Simulation summary

r2SCAN+rVV10 predicts that a neutral tin vacancy (V_Sn) in Ga4SnSb2Te [I-42m] (Sn-rich) (remark: ends as Ga on Sn's site beside a vacancy of Ga) has an unrelaxed defect formation energy of 3.65 eV and a change in net magnetic moment of 0.0 μB.
r²SCAN predicts that a neutral selenium vacancy (V_Se) in CuAlSeS [I212121] (Se-rich) has an unrelaxed defect formation energy of 4.50 eV and a change in net magnetic moment of 0.0 μB.
r²SCAN gives a neutral oxygen vacancy (V_O) in Ba2LaSbO6 [C2/m] (Wyckoff 8j, x = 0.03, y = 0.27, z = 0.3, oxygen-rich growth) an unrelaxed defect formation energy of 5.41 eV and a change in net magnetic moment of 0.0 μB.
r²SCAN gives a neutral oxygen vacancy (V_O) in layered perovskite BaLa2In2O7 (Wyckoff position 4g (0.3, 0.7, 0), O-rich limit) an unrelaxed defect formation energy of 4.95 eV and a change in net magnetic moment of 0.0 μB.
r²SCAN predicts that a neutral lanthanum vacancy (V_La) in LaY3O6 [Ia-3] (La-rich) has an unrelaxed defect formation energy of 14.61 eV and a change in net magnetic moment of 1 μB.
r²SCAN predicts that a neutral Co vacancy in Nd2Co3Al9 [Cmcm] (site 8e at 0.33 0 0, Co-rich) has an unrelaxed defect formation energy of 2.42 eV and a change in the non-4f part of the net moment of 0.0 μB.
r²SCAN gives a neutral strontium vacancy (V_Sr) in Sr3In5 [Cmcm] (4c site (0, 0.13, 0.25), under Sr-rich conditions) an unrelaxed defect formation energy of 2.47 eV.
r²SCAN predicts that a neutral Be vacancy in Be2GeSiAs4 [I-4] (site 2a at 0 0 0, Be-rich) has an unrelaxed defect formation energy of 2.80 eV and a change in net magnetic moment of 0.0 μB.
r²SCAN predicts that a neutral strontium vacancy (V_Sr) in SrPd [Cmcm] (Sr-rich) has an unrelaxed defect formation energy of 3.41 eV and a change in net magnetic moment of 0.0 μB.
r²SCAN gives a neutral nickel vacancy (V_Ni) in CaNi2P2 [I4/mmm] (Ni-rich) an unrelaxed defect formation energy of 0.96 eV and a change in net magnetic moment of 0.0 μB.
r²SCAN gives a neutral sulfur vacancy (V_S) in perovskite CaHfS3 (8d (0.19, 0.56, 0.68), S-rich chemical potentials) an unrelaxed defect formation energy of 4.86 eV and a change in net magnetic moment of 0.0 μB.
r2SCAN+rVV10 predicts that a neutral fluorine vacancy (V_F) in PHF4 [P21/c] (in the fluorine-rich limit, 4e position at fractional coordinates 0.06, 0.64, 0.92) has an unrelaxed defect formation energy of 5.27 eV and a change in net magnetic moment of 1 μB.